formula  system  theory  remark  ΔE of reaction, isolated reactants to isolated products [eV]
Si dangling bond (three O back bonds) near the SiO2/Si(001) interface (model 3)  3.6 Å into the amorphous SiO2 from interface 2, total charge 0, reaction: Si• + HF → Si-F + H  RPBE  one path at one site in one model; not checked against measurements  -0.68